First-principles data

Cu occupying a Ni site at the coincidence-site-lattice Σ5 (210)[001] symmetric tilt boundary in fluorite NiSi2, Ni substitutional site, 2.0 Å off the boundary plane, 1 solute/1.30 nm²; r²SCAN (remark: not checked against measurements); energy change on moving the solute from a substitutional site in bulk NiSi2 to the segregation site: -0.35 eV